First-principles data

O3-type sodium cobalt oxide, +0.5% axial strain in the [1-100] direction by WC => strain energy 0.196 meV per atom, uniaxial stress (tension positive) 1.332 GPa
SnZnY in P63/mmc, No. 194, +1% (0001) biaxial strain by MACE-MPA-0 (machine-learned potential) => strain energy 1.174 meV per atom, average in-plane stress (tensile positive) 0.794 GPa
ZnSr4 in I4/mmm, No. 139, +1.2% (100) biaxial strain by PET-OMAD-S (machine-learned potential) => strain energy 1.396 meV per atom, average in-plane stress (tensile positive) 0.436 GPa
SnZnTi6 in P4/mmm, No. 123, -3% axial strain in the [001] direction by MACE-MPA-0 (machine-learned potential) => strain energy 1.775 meV per atom, uniaxial stress (tension positive) -1.046 GPa